## Rb2NaU2O7 (Cmcm, orthorhombic)
r²SCAN+U results
spin splitting between the valence band edges: 0.97 eV
E_CBM(opposite spin) − E_CBM: 0.04 eV

## C11H14Cl2F4N2OOs (P-1, triclinic)
r²SCAN+rVV10 results
spin splitting between the valence band edges: 0.54 eV
E_CBM(opposite spin) − E_CBM: 0.32 eV

## UHSeI (R3m, rhombohedral)
r²SCAN+rVV10 results
spin splitting between the valence band edges: 1.04 eV
E_CBM(opposite spin) − E_CBM: 1.30 eV

## LiTiSi2O6 clinopyroxene (C2/c, monoclinic)
r²SCAN+U results
spin splitting between the valence band edges: 2.98 eV
E_CBM(opposite spin) − E_CBM: 0.57 eV

## Bi2Cu(SeO3)4 (P21/c, monoclinic)
r²SCAN+U results
spin splitting between the valence band edges: 0.23 eV
E_CBM(opposite spin) − E_CBM: 1.78 eV

## CrCl3 (C2/m, monoclinic)
r²SCAN+U+rVV10 results
spin splitting between the valence band edges: 0.47 eV
E_CBM(opposite spin) − E_CBM: 0.88 eV

## A-type Eu2O3 (P-3m1, trigonal)
r²SCAN results
spin splitting between the valence band edges: 1.03 eV
E_CBM(opposite spin) − E_CBM: 3.65 eV

## NaYb2TaO6 (Pmn21)
r²SCAN results
spin splitting between the valence band edges: 0.47 eV
E_CBM(opposite spin) − E_CBM: 3.38 eV